RPBE//r2SCAN+rVV10 gives benzenethiol adsorbed on bare Cu(111) surface (simulation cell cross-section 0.88 nm²) (remark: not checked against measurements) an adsorption energy for molecular (undissociated) adsorption, negative if favorable of 0.48 eV.

rev-vdW-DF2//r2SCAN+rVV10 predicts that MoCl5 adsorbed on a full inhibitor layer of methanethiol (bound by MeSH → CH3S* + ½ H2; 8.1 per nm²) on bare W(110) surface (simulation cell cross-section 1.48 nm²) (remark: not checked against measurements; the adsorbed precursor is ionized, so this holds only at about one per cell) has an adsorption energy for molecular (undissociated) adsorption, negative if favorable of -1.86 eV.

rev-vdW-DF2//r2SCAN+rVV10 gives HfCl4 adsorbed on amorphous Si$_2$N$_2$O substrate exposing 1.7 NH$_2$, 3.4 OH and 3.4 NH sites per square nanometer (simulation cell cross-section 1.18 nm²) (remark: not checked against measurements; includes a surface proton's move; one patch of a glass that a learned potential made; the slab has a lower form) an adsorption energy for molecular (undissociated) adsorption, negative if favorable of -1.67 eV.

rev-vdW-DF2//r2SCAN+rVV10 gives trichloro(cyclopentadienyl)hafnium adsorbed on clean TiN(100) surface (simulation cell cross-section 1.16 nm²) (remark: not checked against measurements) an adsorption energy for molecular (undissociated) adsorption, negative if favorable of -2.25 eV.

ωB97M-V//r2SCAN+rVV10 gives tetrakis(dimethylamido)hafnium adsorbed on a full inhibitor layer of pivalic acid (bound by tBuCOOH + OH* → C5H9O2* + H2O; 3.3 per nm²), less one molecule per cell, on amorphous HfO$_2$ with 6.7 OH/nm² (simulation cell cross-section 1.19 nm²) (remark: not checked against measurements; one patch of a glass that a learned potential made) an adsorption energy for molecular (undissociated) adsorption, negative if favorable of -1.18 eV.

rev-vdW-DF2//r2SCAN+rVV10 predicts that isopropoxodimethylaluminium adsorbed on bare Ru(0001) surface (simulation cell cross-section 1.01 nm²) (remark: this method missed its lab check on desorption) has an adsorption energy for molecular (undissociated) adsorption, negative if favorable of -2.02 eV.

ωB97M-V//r2SCAN+rVV10 predicts that tetrakis(dimethylamido)hafnium adsorbed on a full inhibitor layer of dichlorodimethylsilane (bound by SiMe2Cl2 + H* → SiC2H6Cl* + HCl; 2.6 per nm²), less one molecule per cell, on amorphous Si$_3$N$_4$, surface groups: 4.3 NH$_2$/nm² + 4.3 NH/nm² (simulation cell cross-section 1.16 nm²) (remark: not checked against measurements; one patch of a glass that a learned potential made; the slab has a lower form) has an adsorption energy for molecular (undissociated) adsorption, negative if favorable of -1.02 eV.

HSE06-D3(BJ)//r2SCAN+rVV10 gives AsH3 adsorbed on dried amorphous SiO$_2$ surface exposing strained Si sites (free OH density 1.4 nm⁻²) (simulation cell cross-section 1.45 nm²) (remark: not checked against measurements; one patch of a glass that a learned potential made; the slab has a lower form) an adsorption energy for molecular (undissociated) adsorption, negative if favorable of -0.51 eV.

optB88-vdW//r2SCAN+rVV10 predicts that SiH2Cl2 adsorbed on amorphous Al$_2$O$_3$ with 7.2 OH/nm² (simulation cell cross-section 1.11 nm²) (remark: not checked against measurements; includes a surface proton's move; one patch of a glass that a learned potential made; the slab has a lower form) has an adsorption energy for molecular (undissociated) adsorption, negative if favorable of -1.08 eV.

r2SCAN+rVV10 gives tricarbonyl(trimethylenemethane)ruthenium adsorbed on a full inhibitor layer of bis(dimethylamino)dimethylsilane (bound by SiMe2(NMe2)2 + H* → SiC4H12N* + C2H7N; 3.1 per nm²) on amorphous Ta2O5 with 4.7 OH per nm² (1.27 nm² cell) (remark: not checked against measurements; one patch of a glass that a learned potential made; the slab has a lower form) an adsorption energy for molecular (undissociated) adsorption, negative if favorable of -0.44 eV.

HSE06-D3(BJ)//r2SCAN+rVV10 predicts that HfCl4 adsorbed on a full inhibitor layer of aniline (bound by aniline + OH* → C6H6N* + H2O; 3.6 per nm²), less one molecule per cell, on wurtzite CoO(0001) with 5.7 bridging OH per nm² (a model of native cobalt oxide) (simulation cell cross-section 1.40 nm²) (remark: not checked against measurements; includes a rearrangement of the surface) has an adsorption energy for molecular (undissociated) adsorption, negative if favorable of -2.94 eV.

r2SCAN+rVV10 predicts that tricarbonyl(2,3-dimethylbutadiene)ruthenium adsorbed on amorphous TiO$_2$ with 4.1 OH/nm² (simulation cell cross-section 1.46 nm²) (remark: not checked against measurements; one patch of a glass that a learned potential made) has an adsorption energy for molecular (undissociated) adsorption, negative if favorable of -1.01 eV.